Simulation summary

Task: estimate the r²SCAN+rVV10 result for LaZnBi2 (P4/nmm, tetragonal).
Answer: permittivity at 633 nm (ε1) 4.1 and permittivity at 633 nm (ε2) 28

Q: What does r²SCAN give for Rh2B (Fdd2, orthorhombic)?
A: The interband ε2 (3 eV) is 13 and the interband ε2 (5 eV) is 9.6.

Q: What does HSE give for YNiIrSi2 (I-4m2, tetragonal)?
A: The sizes of the largest moments within atomic spheres (Ni) is 0.64 μB and the sizes of the largest moments within atomic spheres (Ir) is 0.14 μB.

Task: estimate the r²SCAN result for VRh5Al4 (P4/mmm, tetragonal).
Answer: shear modulus 102 GPa, Young's modulus 263 GPa, Poisson ratio 0.29, density 8.39 g/cm³, hydrostatic bulk modulus 213 GPa and universal anisotropy index 0.93